formula  symmetry  theory  remark  result
phase III potassium nitrate  -  r2SCAN meta-GGA  -  ω_max(Γ) without LO-TO splitting 1374 cm-1; Raman shift of the strongest line from 120 to 400 cm⁻¹ 138 cm-1; absolute Raman efficiency of the dominant line in the 120–400 cm⁻¹ window 145.5 10⁻⁹ per cm and steradian; differential Raman cross-section per unit volume summed over all non-LO lines between 120 and 400 cm⁻¹ 186.5 10⁻⁹ per cm and steradian; area of the most intense Raman band in the 120–400 cm⁻¹ range as a percentage of the full-spectrum area 57 %
CuZn4PS3  P3m1  a calculation of effective masses (r2SCAN on HSE06's structure, without spin-orbit coupling)  or more  largest principal effective mass of holes 50 m_0